Simulation summary

With DFT-r2SCAN, we obtain for Mo_Ni at the Σ5 (310)[001] STGB of CsCl-type NiAl (1 solute atom per 0.78 nm²) (remark: not checked against measurements; the host has moments that may be an artifact) a fracture-surface segregation energy, lowest over the sites of both surfaces, relative to substitutional solute in bulk NiAl (negative = attractive) of -0.68 eV.